At the PBEsol (partly with r²SCAN force constants) + T-matrix and Boltzmann transport level, yttrium at the carbon position in 4H-silicon carbide (4H polytype, quasi-cubic (k) C site, charge +2, 1 unpaired electron, Y relaxed off the site, no free-carrier scattering, 1e20 defects/cm³, averaged over directions) (remark: the same calculation in r2SCAN missed its lab check on dopants that give free carriers; the defect's scattering is probably a little low; leaves out scattering by the defect's spin or reorientation; from a small supercell, whose images affect the defect strongly) shows a phonon thermal conductivity at 300 K with mean free paths limited to 20 nm by boundary scattering of 19.4 W/mK, a phonon thermal conductivity at 300 K with mean free paths limited to 100 nm by boundary scattering of 33.9 W/mK and a phonon thermal conductivity at 300 K with mean free paths limited to 1000 nm by boundary scattering of 48.7 W/mK.